HSE06 run on Ga5AlN6 (Pm), neutral N vacancy defect (Vac_N) (site 6 of 6), simulation box of 24 atoms finished: calculated largest gap near EF = 2.159 eV, calculated ε(lowest unoccupied) − ε(highest occupied) = 0.000 eV